First-principles data

a-InGaZnO4 cooled at a rate of 3 × 10¹² K/s, O atom (bonded to 1 In and 2 Ga; 2.37 Å from the defect) at an O vacancy holding one H (charge -1; as H on metal; the missing O was bonded to 2 In, 1 Ga and 1 Zn; nearest metals Zn at 1.7 Å, Ga at 1.7 Å, In at 2.0 Å, In at 2.3 Å and Zn at 3.2 Å)
functional: r2SCAN meta-GGA
remark: not checked against measurements; a learned potential made the glass; it may ionize in a larger cell; metals trap two of the electrons, and in HSE06 such forms are almost never as stable as charge +1; without the cell's charged background, about 0.2 eV higher per unit of positive charge; with the core hole its sign may differ
O 1s BE shift (initial state only) vs. mean O BE of the defect-free film: -0.27 eV
O 1s BE shift (initial state only, same atom, defective minus pristine): -0.10 eV

a single Mo adatom on two layers of pseudomorphic Mo on W(110)
functional: RPBE
remark: the same calculation in r2SCAN+rVV10 missed its lab check on metal adatoms; the added element's arrangement is assumed
E_ads (vs. isolated atom, negative = bound): -4.663 eV

aqueous conversion of [Ta(HCO3)(OH)4(H2O)] (distorted octahedral, singlet, ligand bound by 1 O, protonated at O) to [Ta(CO3)(OH)3(H2O)2] (pentagonal bipyramidal, singlet, ligand bound by 2 O), balanced by liquid water; ligand, in any protonation state: carbonate
functional: PBE0-D3(BJ)/SMD//B3LYP-D4 with no outer waters
remark: not checked against measurements
standard free energy change ΔG° at 25 °C: 9.0 kJ/mol

an antiparallel bilayer of WS2 midway between AbA BaB and AbA CbC stacking, sites lettered from the bottom, anions in capitals
functional: DFT-LDA
remark: not checked against measurements
relative energy with respect to AbA BaB stacking: 27.55 meV per unit cell
van der Waals gap (distance between facing atomic planes): 3.119 Å

gas-phase reaction SiMe3F → SiMe3 + F
functional: a collision-limit estimate on ωB97M(2)//PBE0-D3(BJ)
remark: not checked against measurements
upper bound on log10(k∞/s⁻¹) at 200 °C: -56.0
upper bound on log10(k∞/s⁻¹) at 300 °C: -43.2
upper bound on log10(k∞/s⁻¹) at 400 °C: -34.2

the fourth transition state in the aqueous cleavage of the Si-O bond of SiF3-OB(OH)3⁻ (a cluster model of borosilicate glass) by HF2⁻, 3 further explicit waters, etchant at 1 mol/L, associative path; at this point: Si-O breaks
functional: B3LYP-D4/C-PCM
remark: continuum solvation is poor at so high a charge
distance between the central Si and the leaving O: 2.842 Å
imaginary frequency magnitude: 59 cm-1

monoclinic HfO2 in P21/c, Ir on Hf's site
functional: r2SCAN with HSE06 band edges
remark: spin-orbit coupling matters here, and is left out; less sure for a partly filled d or f shell; the host's gap may be too narrow
transition level (−1/−3) above Ev: 4.24 eV
transition level (−1/−3) below Ec: 1.44 eV

clean cubic TaN(100) in a distorted geometry, O atom (bonded to H and C, and to Ta of the surface) of intact adsorbed iPrOH, coverage = 0.65/nm2
functional: RPBE ΔSCF on r2SCAN+rVV10 geometries
remark: not checked against measurements; the thin slab distorts; the surface is metastable, as it has a lower form; the slab is probably too thin, so it may be 0.4 eV off
core-level O 1s binding-energy shift (relative to O bonded to H and C in gaseous iPrOH, after adding the adsorbate-free surface's work function): -0.97 eV

β-Si3N4 in P63/m, vacancy of Si, charge 0, spin 1, about Cs symmetry, nucleus: N with 3 Si at 1.77 Å, 3.14 Å from the atom with the most spin
functional: r2SCAN on HSE06 geometries
e²Qq/h (¹⁴N): -2.40 MHz
spin density integrated over the atom's Voronoi cell: 0.040 electrons

gas-phase dissociation In(CH2SiMe3)Cl2 → In(CH2SiMe3)Cl + Cl
functional: B2GP-PLYP-D3(BJ)//ωB97X-D3(BJ)
remark: not checked against measurements
0 K bond dissociation energy: 3.86 eV

F_O in amorphous In-Ga-Zn-O (In:Ga:Zn = 2:1:1), at an O site with original Zn–O bonds of 1.99 and 2.02 Å and In–O bonds of 2.15 and 2.17 Å
functional: r2SCAN meta-GGA
remark: a learned potential made the glass; not checked against measurements; one site in one model
reaction energy for filling the oxygen vacancy with ½F2 (charge state 0 → +1, Fermi level at the CBM, negative if favorable): -5.14 eV
reaction energy for filling the oxygen vacancy with ½F2 (charge state +2 → +1, Fermi level at the CBM, negative if favorable): -5.24 eV

gas-phase reaction CH3NC(CH3)NCO → CH3NC(CH3)N + CO
functional: r2SCAN+rVV10//PBE0-D3(BJ)
remark: not checked against measurements; a species has a lower, rearranged form
reaction enthalpy at 298 K: 325.2 kJ/mol

CaMgSi2O6 with an amorphous structure, reaction Ca-O + H2O → Ca-OH + H-O of one molecule with one Ca-O bond, at one 2.45 Å bond picked for a low transition state and for a low product, with the attacked Ca bonded to 5 O, and the leaving O to 1 Si, 1 Mg and 1 Ca at angles of 98° and 137° to the bond, before the molecule comes
functional: r2SCAN+rVV10
remark: a learned potential made the glass
QTAIM charge of the attacked Ca center: 1.66 e
QTAIM charge of the leaving O atom: -1.62 e

CH3CHCHCH* ⟶ CH3CCHCH* + H* at the Si-terminated (011) facet of PtSi (lattice constants b < a < c)
functional: harmonic transition-state theory on optB88-vdW//rev-vdW-DF2
remark: the same calculation in rev-vdW-DF2 missed its lab check on barriers; the barrier may be too low, as DFT didn't follow the whole path
log10(k1/s⁻¹), forward step, T = 200 °C: -0.6
log10(k1/s⁻¹), forward step, T = 300 °C: 1.7
log10(k1/s⁻¹), forward step, T = 400 °C: 3.4
log10 of the reverse rate coefficient in s⁻¹ per surface site at 300 °C, for unit coverages of the reacting species: 2.4

gaseous Mo(CO)2(CNMe), name: dicarbonyl(methyl isocyanide)molybdenum
functional: ωB97M-V without VV10//ωB97X-D3(BJ)
magnitude of the dipole moment: 5.61 D

CHCHCHC* + O* -> CCHCHC* + OH* on Ni (111)
functional: r2SCAN+rVV10//rev-vdW-DF2
remark: not checked against measurements
reaction energy at infinite separation of the adsorbed species: 0.02 eV

clean Si(001)-(2×1) surface, reaction SiH3CH3(g) → SiH2CH3* + H* (dissociative adsorption; SiH2CH3 goes to the Sn atom and H to the Si atom) at the two atoms of one dimer (bare Si and bare Sn), 2.36 nm² simulation cell
functional: rev-vdW-DF2//r2SCAN+rVV10
remark: not checked against measurements
E_ads of the unreacted molecule (negative = bound): -0.56 eV
reaction energy for the lowest-energy site found, from separated reactants to product: -1.47 eV

gaseous Zr(iPr)Cl3, name: trichloro(isopropyl)zirconium
functional: binary-encounter-Bethe (BEB) theory on Hartree-Fock orbitals with an ωB97M-V threshold
remark: not checked against measurements; Hartree-Fock's electronic state may differ from DFT's
electron-impact ionization rate constant (Maxwellian EEDF, Te = 2 eV): 3.5e-16 m³/s
electron-impact ionization rate constant (Maxwellian EEDF, Te = 3 eV): 3.3e-15 m³/s
electron-impact ionization rate constant (Maxwellian EEDF, Te = 5 eV): 2.4e-14 m³/s
electron-impact ionization rate constant (Maxwellian EEDF, Te = 10 eV): 1.4e-13 m³/s

a free-standing (110) film of 10 cation layers cut from rock salt (Fm-3m) MgO, 2×2 cell, with 5 HF taken up on each face per 50 Å² cell
functional: one-shot HSE06 on r2SCAN+rVV10 orbitals and geometries
remark: this method missed its lab check; some molecules are loosely bound and turn easily; sensitive to the arrangement of H; the k-mesh can miss a band edge
ionization energy from the bulk VBM averaged over both surfaces: 8.68 eV

CH3I adsorbed on the clean Cu(111) surface, molecularly adsorbed at 1.14 per nm²
functional: r2SCAN+rVV10
deformation energy of the substrate: 0.03 eV
E(adsorbate in adsorbed geometry) − E(relaxed free adsorbate): 0.01 eV
adsorbate-surface interaction energy E_int at the adsorbed geometry: -0.78 eV
nonlocal dispersion contribution to the adsorption energy: -0.33 eV
change in zero-point vibrational energy on adsorption: 0.00 eV
ω_max of the adsorbate (harmonic): 3194 cm-1

isolated neutral Nb–Ba diatomic system, most stable electronic state found within the spin-unrestricted approach
functional: scalar-relativistic r2SCAN
remark: spin-contaminated, so the true ground state's may differ
excess of α over β electrons at an interatomic distance of 0.6 Å: 1
excess of α over β electrons at an interatomic distance of 2.4 Å: 5
excess of α over β electrons at an interatomic distance of 2.6 Å: 5

gaseous Zn(iPr)2, name: diisopropylzinc
functional: ωB97M-V without VV10//ωB97X-D3(BJ)
remark: not checked against measurements
average static electronic dipole polarizability: 15.5 Å³

the reaction MoH2* + H* → MoH* + H2* on Mo/N-terminated β-Mo2N(001)
functional: harmonic transition-state theory on r2SCAN+rVV10//rev-vdW-DF2
remark: the same calculation in rev-vdW-DF2 missed its lab check on barriers
log10 of the forward rate constant in s⁻¹ at 200 °C, per site at unit coverages: 2.8
log10 of the forward rate constant in s⁻¹ at 300 °C, per site at unit coverages: 4.8
log10 of the forward rate constant in s⁻¹ at 400 °C, per site at unit coverages: 6.1
log10 of the reverse rate coefficient in s⁻¹ per surface site at 300 °C, for unit coverages of the reacting species: 13.1

amorphous Al2O3 with 7.2 F atoms/nm², C atom (bonded to 3 H and In; one of 2 alike) of intact adsorbed InMe3, coverage = 0.90/nm2
functional: HSE06 ΔSCF on r2SCAN+rVV10 geometries
remark: its lab check passed, but had no case like this; one small patch, and a learned potential made the glass; the surface is metastable, as it has a lower form; at best metastable, as a reacted form is lower; a bond of the surface opens
C 1s core-level binding energy (CLBE, from the surface's pre-adsorption vacuum level, aligned to one measured peak): 290.73 eV

WC in P-6m2, interstitial Si
functional: r2SCAN meta-GGA
remark: not checked against measurements
solution energy of Si relative to bulk Si: 5.55 eV

gaseous GeCl3(OSiH3)⁻, doublet, anion of: trichloro(siloxy)germane
functional: ωB97X-D3(BJ)
max. Hirshfeld spin on any one Cl atom: 0.22
Hirshfeld spin population on the siloxo ligand: 0.03

conversion of aqueous [Fe(H2O)6]²⁺ to [Fe(C6H4N3)(H2O)5]⁺ by uptake of C6H4N3⁻ and loss of H2O, ligand, in any protonation state: benzotriazole
functional: LC-ωPBE-D3(BJ)/SMD//B3LYP-D4 with no outer waters
remark: the same calculation in ωB97M-V/SMD missed its lab check; the method's mean absolute error on like measurements is 8.8 log units
log K for binding at 25 °C: 7.2

otherwise clean Si(001)-2×1, reaction SiHCl2* → SiCl2* + H* (decomposition of an adsorbed fragment; the group's H moves to a surface Si atom that is three or more bonds from its site, and its Si atom bonds to a surface Si atom that is two bonds from its site) at the two atoms of one dimer (Si-SiHCl2 and Si-H), 2.36 nm² cell
functional: transition-state theory on HSE06-D3(BJ)//r2SCAN+rVV10
remark: r2SCAN+rVV10 missed its lab check on barriers; a lower path may exist
common logarithm of the rate constant in s⁻¹ for going from the path's initial state over the barrier at 400 °C: 0.6
common logarithm of the rate constant in s⁻¹ for going from the path's initial state over the barrier at 600 °C: 3.3
common logarithm of the rate constant in s⁻¹ for going from the path's initial state over the barrier at 800 °C: 4.9
common logarithm of the rate constant in s⁻¹ for going from the path's initial state over the barrier at 1000 °C: 6.1

the reaction RuCl2(CO)2* → RuCl2(CO)* + CO* on Ru(0001) precovered with 4.9 I per nm², 1.02 nm² cell
functional: RPBE//rev-vdW-DF2
remark: the barrier may be too low, as DFT didn't follow the whole path
energy barrier for the surface reaction from the adsorbed initial state: 1.00 eV
reverse activation barrier from the separately adsorbed products: 2.09 eV

3-layer stack of GaSe in AbbA BaaB AbbA stacking, site order: bottom to top, uppercase = anion
functional: rev-vdW-DF2 with spin-orbit coupling
remark: not checked against measurements
layer-resolved CBM weight (layer 2, numbered bottom to top): 38 %
layer-resolved CBM weight (layer 3, numbered bottom to top): 31 %

alpha-quartz SiO2 in P3221, complex of a C-on-O substitution and a Ge-on-Si substitution, charge -1, spin 1/2, about C1 symmetry, nucleus: Ge with 3 O at 1.78 Å and 1 C at 1.82 Å, part of the defect, 1.82 Å from the atom with the most spin
functional: r2SCAN on HSE06 geometries
remark: the isotropic part lacks core polarization
isotropic ⁷³Ge hyperfine constant: 27.3 MHz
⁷³Ge dipolar hyperfine constant T (A∥ = a_iso + 2T): -1.98 MHz

dissociative electron attachment to gas-phase YCl3(OH2) giving YCl2(OH2)⁻ (a weakly bound complex of fragments) + Cl
functional: PBE0-D3(BJ)//ωB97X-D3(BJ)
remark: not checked against measurements
thermochemical threshold at 0 K: 4.70 eV